First-principles data

rev-vdW-DF2 gives CH3CH2I* dissociation to C2H5* + I* on F/Rh(111) with 9.9 F atoms/nm² (surface cell area 1.01 nm²) a d_TS(C-I), breaking bond of 2.98 Å, a magnitude of the imaginary frequency at the transition state in the rigid-slab approximation of 150 1/cm, a q_ads(TS), net Bader charge of 0.79 e and an E_ZPE(TS) − E_ZPE(IS) of -0.09 eV.